First-principles data

With r2SCAN, we obtain for MnPt2Cu6 [C2/m] an electric field gradient Vzz at Mn of 4.12 ×10²¹ V/m², an EFG asymmetry parameter η at the Mn site of 0.03, an absolute value of the nuclear quadrupole coupling constant of manganese of 32.9 MHz and a frequency of the uppermost Mn NQR line of 9.86 MHz.

With r2SCAN+U, we obtain for NiFe5O8 [C2/m] an electric field gradient Vzz at Ni of 1.19 ×10²¹ V/m², an EFG asymmetry parameter η at the Ni site of 0.09, an absolute value of the nuclear quadrupole coupling constant of nickel of 4.65 MHz and a frequency of the uppermost Ni NQR line of 2.33 MHz.